Calculated properties

Q: What does harmonic transition-state theory on optB88-vdW//rev-vdW-DF2 give for the dissociation of adsorbed H$_2$ into 2 H adatoms on Ru(0001) with PF$_3$ preadsorbed at 2.9 nm⁻² (surface cell area 1.02 nm²) (remark: the same calculation in rev-vdW-DF2 missed its lab check on clean surfaces' barriers)?
A: The log10 of the reverse rate constant in s⁻¹ at 300 °C, per site at unit coverages is 8.5 and the log10(reaction probability per collision from the gas) at 300 °C, site blocking by the layer ignored is 0.0.

Task: estimate the transition-state theory with Eckart tunneling on ωB97M-V//ωB97X-D3(BJ) result for the gas-phase reaction Mo(MeCp)(CO)(NO) + SiH3NHSiH3 → MoH(N(SiH3)2)(MeCp)(CO)(NO) (second reactant: a molecular model of an imide bridge; surface modeled: silicon nitride) (remark: not checked against measurements; overstated, as the saddle lies below the reactants; the pair may be trapped as a complex).
Answer: base-10 logarithm of the high-pressure-limit probability of reaction per collision at 100 °C -4.5, base-10 logarithm of the high-pressure-limit probability of reaction per collision at 200 °C -5.0, base-10 logarithm of the high-pressure-limit probability of reaction per collision at 300 °C -5.3 and base-10 logarithm of the high-pressure-limit probability of reaction per collision at 400 °C -5.4

Q: What does r2SCAN meta-GGA give for the N interstitial (N$_{i}$) in ordered inverse spinel zinc orthostannate [#91]?
A: The net atomic charge of N from Bader analysis, defect charge state +3 is 0.51 e, the net atomic charge of N from Bader analysis, defect charge state +2 is 0.22 e, the net atomic charge of N from Bader analysis, defect charge state +1 is -0.27 e, the net atomic charge of N from Bader analysis, defect charge state 0 is -0.50 e and the net atomic charge of N from Bader analysis, defect charge state -1 is -0.94 e.

Q: What does harmonic transition-state theory on RPBE//rev-vdW-DF2 give for the reaction AlI3* → AlI2* + I* on Al-terminated θ-CuAl2(001) precovered with 2.2 Me-amd per nm² (1.83 nm² cell, Me-amd: N,N'-dimethylacetamidinate) (remark: the layer has a lower arrangement that the search missed; the layer rearranges into a higher form than its reference, and a lower one may exist; may be too fast, as any rise to the separated fragments isn't counted)?
A: The log10(reaction probability per collision from the gas) at 300 °C, site blocking by the layer ignored is -4.6.

Q: What does r2SCAN+rVV10 give for CoCp2 adsorbed on AlN(0001), with NH2 on three in four of the top Al atoms and NH3 on the rest (coverage 1.00 per nm², intact) (remark: the slab has an unscreened polarization field)?
A: The substrate deformation energy E$_{def}$,sub is 0.01 eV, the adsorbate preparation energy is 0.00 eV, the ΔE$_{int}$ of the deformed adsorbate and slab is -0.50 eV and the non-local dispersion part of the adsorption energy is -0.37 eV.

Task: estimate the TASK on r2SCAN geometries result for heavily antimony-doped GaN (P63mc, 2.78% of the nitrogen replaced, 1.2×10²¹ dopant atoms/cm³) (periodic dopants in the neutral charge state, lattice vectors of the r2SCAN-relaxed undoped host, spin-orbit effects omitted) (remark: not checked against measurements).
Answer: calculated mean position of the lowest impurity band within the gap above E$_{VBM}$ 0.74 eV, calculated E$_{IB}$,bottom − E$_V$ for the lowest impurity band in the gap 0.43 eV, calculated top of the lowest impurity band in the gap above the valence band edge 1.36 eV, percent occupancy of the lowest impurity band in the forbidden gap 100 %, localization on Sb of the lowest impurity band in the gap 38 % and fraction on the neighbours of Sb of the lowest impurity band in the gap 18 %

Task: estimate the r2SCAN meta-GGA result for La diffusing by the vacancy mechanism in RhAl (rhodium aluminide) [#221] (occupying the Al lattice site, associated with a missing Al atom) (remark: not checked against measurements).
Answer: E$_b$(solute–vacancy), with E$_b$ > 0 for attraction 0.55 eV

Task: estimate the HSE06 on r2SCAN geometries result for an O atom (bonded to 3 In; 2.98 Å from the defect) at interstitial H (charge -1; as H on metal; nearest metals In at 1.9 Å, In at 2.0 Å, In at 2.9 Å, Zn at 3.1 Å and Zn at 3.4 Å) in amorphous In-Zn oxide (In:Zn = 5:1) (remark: such values missed their lab check; a learned potential made the glass; usually not the lowest form at this charge).
Answer: C_Q(¹⁷O) 5.62 MHz

Q: What does RPBE on r2SCAN geometries give for Ir diffusing by the vacancy mechanism in WSi$_2$ (tungsten disilicide) [#139] (occupying the W lattice site, associated with a missing W atom) (remark: not checked against measurements; may not be converged with the cell's size)?
A: The E$_b$(solute–vacancy), with E$_b$ > 0 for attraction is 0.29 eV.

Q: What does LAK with a full core hole on r2SCAN geometries give for a random O atom in non-crystalline In-Zn oxide of metal composition In:Zn = 2:1 (free of defects) (remark: such values missed their lab check; a learned potential made the glass)?
A: The E$_{centroid}$ (O K-edge XAS, 528–548 eV, 1 eV broadening, calibrated to expt. ZnO peak, avg. of the 9 sites bonded to 4 In) is 538.26 eV and the normalized first moment of the O K-edge XAS (528 to 548 eV, 1 eV broadening, aligned to the measured ZnO peak), averaged across the 4 sites with bonds to 1 In and 3 Zn is 538.45 eV.

Q: What does PBEsol at r2SCAN's lattice give for the Si–Si complex (SiC–SiC) in 4H-silicon carbide [#186] (4H polytype, charge +1, Cs symmetry, local vibrational mode: the 2nd highest of 3, in a phonon gap) (remark: its lab check passed, but had no case like this)?
A: The mode frequency (harmonic) is 643 cm-1.

Task: estimate the binary-encounter-Bethe (BEB) theory on Hartree-Fock orbitals with an ωB97M-V threshold result for gaseous Hf(SiH3)(NMe2)3 (name: tris(dimethylamido)(silyl)hafnium) (remark: not checked against measurements).
Answer: ⟨σ$_{ion}$ v⟩ for Maxwellian electrons at kT_e = 2 eV 1.1e-15 m³/s, ⟨σ$_{ion}$ v⟩ for Maxwellian electrons at kT_e = 3 eV 7.8e-15 m³/s, ⟨σ$_{ion}$ v⟩ for Maxwellian electrons at kT_e = 5 eV 4.6e-14 m³/s and ⟨σ$_{ion}$ v⟩ for Maxwellian electrons at kT_e = 10 eV 2.2e-13 m³/s

Q: What does HSE06 (partly with r2SCAN force constants) + T-matrix and Boltzmann transport give for the Mo interstitial (Mo$_{i}$) in BN (boron nitride) [#216] (neutral, defect concentration 1 × 10²⁰ cm⁻³) (remark: the same calculation in r2SCAN missed its lab check; from a small supercell, whose images affect the defect strongly)?
A: The lattice thermal conductivity κ$_L$ at 300 K for a boundary mean free path of 20 nm is 43.5 W m⁻¹ K⁻¹, the lattice thermal conductivity κ$_L$ at 300 K for a boundary mean free path of 100 nm is 78.0 W m⁻¹ K⁻¹ and the lattice thermal conductivity κ$_L$ at 300 K for a boundary mean free path of 1000 nm is 106 W m⁻¹ K⁻¹.

Q: What does ωB97M-V/SMD//B3LYP-D4 give for the aqueous cleavage of the Si-O bond of Si(OH)3-OSi(NH2)3 (a cluster model of silicon oxynitride) by OH⁻ (3 further explicit waters, etchant at 1 mol/L, associative path) (remark: this method missed its lab check)?
A: The electronic part (gas phase) of the Gibbs activation barrier at 25 °C is 15.6 kJ/mol, the contribution of implicit solvation to the free energy of activation at 25 °C is 45.9 kJ/mol, the ZPE part of the Gibbs barrier (25 °C) is -6.3 kJ/mol, the thermal enthalpy term in the activation free energy at 25 °C is -0.5 kJ/mol and the -TΔS term in the Gibbs free energy barrier at 25 °C is 1.5 kJ/mol.

Q: What does ωB97M-V/SMD//B3LYP-D4 with 12 explicit outer waters give for the formation of [Ce(P$_2$O$_7$)(H$_2$O)$_6$]⁻ and 2 H$_2$O from aqueous [Ce(H$_2$O)$_8$]³⁺ and P$_2$O$_7$⁴⁻ (ligand, in any protonation state: pyrophosphate) (remark: this method missed its lab check; the method's mean absolute error on like measurements is 2.5 log units)?
A: The binding constant expressed as log10 K at 25 °C is 14.8 and the standard Gibbs free energy of reaction at 25 °C is -84.4 kJ/mol.

Q: What does harmonic transition-state theory on r2SCAN+rVV10//rev-vdW-DF2 give for the reaction Rh(MeCp)* + H* → Rh* + MeCpH* on Rh(211) (MeCpH: 1-methylcyclopentadiene) (remark: the same calculation in rev-vdW-DF2 missed its lab check on barriers; an adsorbate's ring lies on the surface, and has nearly left its metal; the saddle is only one stage's, and another may be higher; the barrier may be too low, as DFT didn't follow the whole path; DFT didn't follow the whole path; the slab's lower magnetic state isn't used)?
A: The lg(k$_f$/s⁻¹) at 200 °C, site-normalised, unit coverages is -5.0, the lg(k$_f$/s⁻¹) at 300 °C, site-normalised, unit coverages is -2.0 and the lg(k$_f$/s⁻¹) at 400 °C, site-normalised, unit coverages is 0.1.